Computed values

| crystal | system | theory | remark | result |
|---|---|---|---|---|
| bare W(110) | C atom (bonded to 3 H and C) of intact adsorbed Si(nPr)Cl3, coverage 0.88 per nm² | r²SCAN+rVV10 | at best metastable, as a reacted form is lower | shortest bond length C-H 1.09 Å; longest bond length C-H 1.10 Å; bond length C-C 1.52 Å; height above the adsorbate-free surface's top heavy atom 3.9 Å |
| bare Rh(111) surface | C atom (in C8H13Pt; bonded to 3 H and C) of the adsorbed product of the step Pt(MeCp)Me3 → Pt(MeCp)Me2* + Me*, 1.01 nm⁻² coverage | r²SCAN+rVV10 | the product may have lower forms | shortest bond length C-H 1.09 Å; longest bond length C-H 1.10 Å; bond length C-C 1.48 Å; height above the adsorbate-free surface's top heavy atom 3.6 Å |
| bare Al(111) surface | C atom (in C2H6Al; bonded to 3 H and Al; one of 2 alike) of the adsorbed product of the step AlHMe2 → AlMe2* + H*, 0.91 nm⁻² coverage | r²SCAN+rVV10 | the product may have lower forms | shortest bond length C-H 1.09 Å; longest bond length C-H 1.10 Å; bond length C-Al 1.97 Å; height above the adsorbate-free surface's top heavy atom 3.5 Å |
| α-Al2O3 (0001) (hydroxylated, bridging OH: 15.3 nm⁻²) | C atom (bonded to 3 H and N; one of 2 alike) of intact adsorbed AlH3(NEtMe2), 0.73 nm⁻² coverage | r²SCAN+rVV10 | - | shortest bond length C-H 1.09 Å; longest bond length C-H 1.10 Å; bond length C-N 1.47 Å; height above the adsorbate-free surface's top heavy atom 4.8 Å |